r2SCAN+rVV10 run on bare W(110), reaction Ru(tmm)(CO)3 → Ru(tmm)(CO)2* + CO* (Ru(tmm)(CO)3 = tricarbonyl(trimethylenemethane)ruthenium) at a full inhibitor layer of acetic acid (bound by AcOH → C2H3O2* + ½ H2; 7.4 per nm²), less one molecule per cell,, 1.48 nm² cell (remark: not checked against measurements; the inhibitors move aside, over an unknown barrier) finished: reaction energy (from the separated reactants to the adsorbed products) = -0.33 eV
r2SCAN+rVV10 run on freestanding Hf0.5Zr0.5O2 membrane with (001) faces and 6 cation layers, derived from the tetragonal P42/nmc polymorph, cations ordered in alternating Hf and Zr planes, 1 H2O added to each face of the 26 Å² surface cell, Miller indices for a 3.6 × 3.6 × 5.2 Å cell (remark: not checked against measurements; the film left that phase as it relaxed, and what it became depends on the search; sensitive to the arrangement of H) finished: mean bond length of O bound to 2 cations (at the face with the lower vacuum level) = 2.00 Å, mean Bader charge of O bound to 2 cations (at the face with the lower vacuum level) = -1.24 e, mean bond length of O bound to 3 cations (at the face with the lower vacuum level) = 2.14 Å, mean Bader charge of O bound to 3 cations (at the face with the lower vacuum level) = -1.35 e, mean bond length of OH bound to 2 cations (at the face with the lower vacuum level) = 2.16 Å, mean Bader charge of OH bound to 2 cations (at the face with the lower vacuum level) = -0.68 e
r2SCAN+rVV10 run on tetragonal (P42/nmc) HfO2 co-doped with La on 6.25% and Si on 3.12% of the cation sites, with compensating vacancies on 1.56% of the O sites, relaxed lattice parameters and positions (zero stress), one Hf29La2SiO63 SQS, no configurational averaging (remark: this method missed its lab check; the tetragonal cell is distorted, and is tetragonal only on average; the cell is held, and may deform if free; linear only in small fields; functionals disagree widely) finished: mean static permittivity (at fixed strain) = 84.8, lowest principal static permittivity (at fixed strain) = 21.7, middle principal static permittivity (at fixed strain) = 43.6, highest principal static permittivity (at fixed strain) = 189.1
ωB97M(2)//PBE0-D3(BJ) run on gas-phase reaction NbCl5 + HF → NbFCl4 + HCl (remark: not checked against measurements; the barrier from the reactants' complex may be much higher) finished: activation enthalpy at 298 K (one step, from separated reactants) = 3.2 kJ/mol
r²SCAN run on amorphous In-Ga-Zn oxide (In:Ga:Zn = 2:1:1), O atom (bonded to 2 In and 1 Ga; 2.83 Å from the defect) at an O vacancy holding one H (charge +1; as H on metal; the missing O was bonded to 3 In and 1 Zn; nearest metals In at 1.9 Å, In at 2.5 Å, Zn at 2.6 Å, In at 2.7 Å and In at 3.3 Å) (remark: such values missed their lab check; a learned potential made the glass; includes a lasting rearrangement of the glass) finished: quadrupole coupling C_Q of ¹⁷O = 3.77 MHz, field-gradient asymmetry η = 0.39
scalar-relativistic r2SCAN run on isolated neutral Ti–Pt atom pair, most stable electronic state found within the spin-unrestricted approach finished: expectation value of S² (0.3 Å apart) = 6.01, expectation value of S² (0.35 Å apart) = 0.00, expectation value of S² (0.4 Å apart) = 0.00, expectation value of S² (0.45 Å apart) = 0.00, expectation value of S² (0.5 Å apart) = 6.01, expectation value of S² (0.6 Å apart) = 6.01
transition-state theory on optB88-vdW//r2SCAN+rVV10 (no better than guessing on published processes) run on clean Cu(111) vs. amorphous SiO2 with 4.1 OH/nm², initial uptake of AlCl3 after the inhibitor butanethiol (100 Pa; a layer with a one-molecule gap in each cell wherever it stays), P_prec = 10 Pa (remark: r2SCAN+rVV10 missed its lab check on sticking probabilities; first steps on ideal surfaces, not a film's selectivity; one patch of a glass that a learned potential made; the limits are for a further step that takes 1 s or no time; the reference surface relaxed to a lower form; the slab has a lower form; this approach missed its lab check on selectivity; uptake on Cu(111) is rough; uptake on SiO2 may be too high) finished: lower limit of log10 of the uptake rate on Cu(111) over that on SiO2 (150 °C) = -4.6, lower limit of log10 of the uptake rate on Cu(111) over that on SiO2 (250 °C) = -6.9, upper limit of log10 of the uptake rate on Cu(111) over that on SiO2 (150 °C) = -1.5, upper limit of log10 of the uptake rate on Cu(111) over that on SiO2 (250 °C) = -2.0
PBEsol run on ruthenium cluster (n = 3) on a bare WC(0001) substrate with an tungsten-terminated surface, minimum-energy configuration found, non-reacted with the surface (remark: the same calculation in r2SCAN+rVV10 missed its lab check) finished: binding energy per atom against isolated adatoms (positive if bound) = 0.22 eV, energy to detach one atom as an isolated adatom = 0.45 eV, energy per atom relative to the bulk metal = 0.52 eV, binding energy per atom against free atoms (positive if bound) = 7.24 eV